First-principles data

Calculations on MgCu2F12 (P-4m2) with r²SCAN+D3(BJ) (remark: doubtful) yield an electron effective mass m* of 0.75 m_0.
With MS2, we obtain for Rh8Cu (I4/mmm) a near-Fermi-level density of states (DOS, window half-width ≈ 0.2 eV) of 1.574 states/eV per atom.
Calculations on VZrPtS6 (P3m1) with PBEsol+DMFT yield a largest long-lived d-shell local moment in the paramagnetic state of 1.041 Bohr magnetons, a largest instantaneous d-shell magnetic moment of 1.967 Bohr magnetons and a quasiparticle mass renormalisation of 1.873.
With MACE-MPA-0 (machine-learned potential), we obtain for In6AlGaSb8 (Amm2) a mean atomic volume of 34.4 Å3/atom.
Calculations on Ti2CrIr2NiGa2 (P-4m2) with DFT-LDA yield a mean atomic volume of 13.1 Å3/atom.
With vdW-DF, we obtain for Li2CaMgCl6 (R3) an electron effective mass m* of 0.46 m_0.
With DFT (PBEsol), we obtain for TaCuSi (P6_3/mmc) (on the lattice of HfCuSi) a K0 of 141 GPa.
With PET-OMat-S (machine-learned potential), we obtain for Rb2CdPbTe4 (I-42m) a mean atomic volume of 39.2 Å3/atom.